B-type Sc$_{2}$O$_{3}$ by r²SCAN shifted to the HSE06 gap -> static refractive index n(0) 2.05, electronic part of the relative permittivity (ε$_{el}$) 4.22, index of refraction at 589 nm 2.09, birefringence in the long-wavelength limit 0.049, double refraction for 589 nm light 0.053, Abbe coefficient 39 [measured: Sc2O3 (Ia-3): refractive index 1.88 (at 550 nm), electronic permittivity 3.96 (square of refractive index)]
Ba4Pd3NbO12 (R-3m) by r²SCAN -> spontaneous magnetization 0.041 T, DOS spin polarization at E$_{F}$ 100 %
YMg$_{2}$Au$_{2}$Zn$_{2}$ (R$\bar{3}$m) by r²SCAN -> unscreened Drude plasma frequency ħω_p 5.51 eV, minimum Drude plasma frequency over polarization directions 4.34 eV, energy of the lowest-lying plasmon 11.52 eV, plasmonic quality factor −ε$_{1}$/ε$_{2}$ at 633 nm 1.4, total solar absorptance of an opaque surface 30 %, fraction of daylight transmitted by a 10-nm-thick film 49 %
Ca$_{4}$Au$_{5}$Si$_{2}$ (P2/m) by r²SCAN -> bare plasma frequency ω$_{pl}$ 3.67 eV, Fermi velocity v$_{F}$ (rms) 5.53 ×10⁵ m/s, ρ$_{0}$ × λ 22.1 ×10⁻¹⁶ Ω m², lowest free-carrier plasma energy 3.17 eV, highest plasma frequency ω$_{p}$ in any direction 4.00 eV, best-axis ρλ 20.0 ×10⁻¹⁶ Ω m²
Cs$_{3}$InSb$_{2}$ (Ibam) by r²SCAN+SOC -> valence-band spin splitting Δ$_{v}$ 0.00 meV, coefficient α of the SOC-induced valence-band spin splitting 0.00 eV Å, conduction-electron spin splitting 0.00 meV, conduction-band spin-splitting coefficient α 0.00 eV Å
Ca3Au3Sn (C2/m) by r²SCAN -> mean atoms-in-molecules (AIM) basin volume for Ca 15.0 Å³, mean atoms-in-molecules (AIM) basin volume for Au 34.7 Å³, mean atoms-in-molecules (AIM) basin volume for Sn 27.8 Å³
LaMgAl (Imma) by r²SCAN -> width of the hyperbolic region 0.00 eV, mean ε2 over 800–2500 nm (interband only, no Drude term) 44
LuYV$_{2}$O$_{8}$ (I$\bar{4}$m2) by r²SCAN -> energy above the convex hull 2 meV/atom, atomisation energy per atom 6.65 eV per atom, crystal density 5.25 g cm⁻³